Calculated properties

Q: What does r²SCAN give for an O atom (bonded to 3 In and 1 Zn; 2.79 Å from the defect) at an O vacancy (charge +2; the missing O was bonded to 2 In and 2 Zn; nearest metals Zn at 2.0 Å, In at 2.2 Å, Zn at 2.3 Å, In at 2.4 Å and In at 3.6 Å) in amorphous In-Zn oxide (In:Zn = 2:1) (remark: such values missed their lab check; a learned potential made the glass; includes a lasting rearrangement of the glass)?
A: The oxygen-17 quadrupolar coupling C_Q is 1.43 MHz and the quadrupolar asymmetry is 0.37.

Q: What does r²SCAN with semicore states give for an O atom (bonded to 2 In, 1 Ga and 1 Zn at 1.85 to 2.50 Å) in amorphous 2:1:3 indium-gallium-zinc oxide (defect-free, melt-quenched sample 4) (remark: such values missed their lab check; a learned potential made the glass; the sign means little, as η is near 1)?
A: The oxygen-17 quadrupolar coupling C_Q is 3.89 MHz.

Task: estimate the r²SCAN with semicore states result for an O atom (bonded to 4 In at 2.02 to 2.37 Å) in amorphous In-Ga-Zn oxide (In:Ga:Zn = 2:1:1) (defect-free, quenched sample 8) (remark: such values missed their lab check; a learned potential made the glass).
Answer: oxygen-17 quadrupolar coupling C_Q -2.24 MHz

Task: estimate the r²SCAN result for an O atom (bonded to 4 Zn; 2.75 Å from the defect) at an O vacancy holding one H (charge -1; as H on metal; the missing O was bonded to 1 In and 3 Zn; nearest metals Zn at 1.3 Å, In at 2.0 Å, Zn at 2.1 Å, Zn at 2.3 Å and Zn at 3.1 Å) in amorphous In-Zn oxide (In:Zn = 1:3) (remark: such values missed their lab check; a learned potential made the glass; it may ionize in a larger cell; metals trap two of the electrons, and in HSE06 such forms are almost never as stable as charge +1).
Answer: oxygen-17 quadrupolar coupling C_Q 1.42 MHz and quadrupolar asymmetry 0.87

Task: estimate the LAK on r²SCAN geometries result for an O atom (bonded to 2 Ga and 1 Zn; to 3 Ga and 1 Zn without the defect; 2.32 Å from the defect) at an O vacancy holding one H (charge -1; as H on metal; the missing O was bonded to 3 Ga; nearest metals Ga at 1.2 Å, Ga at 1.8 Å, Ga at 2.8 Å, Ga at 2.9 Å and Zn at 3.5 Å) in a-GaZnO (Ga:Zn = 2:1) (remark: such values missed their lab check; a learned potential made the glass; metals trap two of the electrons).
Answer: oxygen-17 quadrupolar coupling C_Q 4.68 MHz

Task: estimate the LAK on r²SCAN geometries result for an O atom (bonded to 1 Ga and 2 Zn; 2.87 Å from the defect) at an O vacancy holding one H (charge -1; as H on metal; the missing O was bonded to 1 Ga and 3 Zn; nearest metals Ga at 1.8 Å, Zn at 2.6 Å, Zn at 2.6 Å, Zn at 2.7 Å and Ga at 2.8 Å) in a-GaZnO (Ga:Zn = 1:1) (remark: such values missed their lab check; a learned potential made the glass; metals trap two of the electrons; includes a lasting rearrangement of the glass).
Answer: oxygen-17 quadrupolar coupling C_Q 4.97 MHz

Q: What does HSE06 on r²SCAN geometries give for an O atom (bonded to 3 Ga; 2.36 Å from the defect) at an O vacancy (charge +2; the missing O was bonded to 3 Ga; nearest metals Ga at 1.7 Å, Ga at 2.3 Å, Ga at 2.3 Å, Ga at 3.4 Å and Ga at 3.6 Å) in amorphous 1:4:1 indium-gallium-zinc oxide (remark: such values missed their lab check; a learned potential made the glass)?
A: The oxygen-17 quadrupolar coupling C_Q is 5.52 MHz.

Task: estimate the r²SCAN result for an O atom (bonded to 3 In; 2.93 Å from the defect) at an O vacancy with one H 2.1 Å away (charge -1; as H on metal; the missing O was bonded to 3 In and 1 Zn; the metals nearest to the vacant site are In at 1.6 Å, In at 1.8 Å, Zn at 2.4 Å, In at 2.8 Å and In at 3.5 Å) in amorphous In-Ga-Zn oxide (In:Ga:Zn = 10:1:1) (remark: such values missed their lab check; a learned potential made the glass; it may ionize in a larger cell; metals trap two of the electrons, and in HSE06 such forms are almost never as stable as charge +1; the sign means little, as η is near 1).
Answer: oxygen-17 quadrupolar coupling C_Q 3.14 MHz and quadrupolar asymmetry 0.93

Q: What does HSE06 on r²SCAN geometries give for an O atom (bonded to 3 Ga; 3.98 Å from the defect) at an O vacancy with one H 2.7 Å away (charge -1; as H on metal; the missing O was bonded to 1 In and 2 Zn; the metals nearest to the vacant site are Zn at 1.2 Å, Zn at 1.8 Å, In at 2.3 Å, Ga at 2.9 Å and Ga at 2.9 Å) in InGaZnO₄ with an amorphous structure (remark: such values missed their lab check; a learned potential made the glass; metals trap two of the electrons, and in HSE06 such forms are almost never as stable as charge +1)?
A: The oxygen-17 quadrupolar coupling C_Q is 5.08 MHz.

Task: estimate the LAK on r²SCAN geometries result for an O atom (bonded to 1 In and 3 Zn; 3.04 Å from the defect) at an O vacancy (charge 0; the missing O was bonded to 2 In and 2 Zn; nearest metals In at 1.8 Å, Zn at 1.8 Å, Zn at 2.5 Å, In at 2.7 Å and Zn at 3.1 Å) in a-InZnO (In:Zn = 1:2) (remark: such values missed their lab check; a learned potential made the glass).
Answer: oxygen-17 quadrupolar coupling C_Q 1.81 MHz

Q: What does LAK on r²SCAN geometries give for an O atom (bonded to 1 In and 3 Zn at 1.94 to 2.18 Å) in amorphous In-Zn oxide (In:Zn = 1:5) (defect-free, quenched sample 5) (remark: such values missed their lab check; a learned potential made the glass)?
A: The oxygen-17 quadrupolar coupling C_Q is 1.61 MHz.

Q: What does HSE06 on r²SCAN geometries give for an O atom (bonded to 2 In and 2 Zn; to 1 In and 3 Zn without the defect; 1.90 Å from the defect) at an O vacancy with one H 3.6 Å away (charge -1; as H on metal; the missing O was bonded to 1 In and 3 Zn; the metals nearest to the vacant site are In at 2.0 Å, Zn at 2.1 Å, In at 2.4 Å, In at 2.6 Å and Zn at 3.1 Å) in a-InZnO (In:Zn = 1:1) (remark: such values missed their lab check; a learned potential made the glass; it may ionize in a larger cell; metals trap two of the electrons, and in HSE06 such forms are almost never as stable as charge +1)?
A: The oxygen-17 quadrupolar coupling C_Q is 2.61 MHz.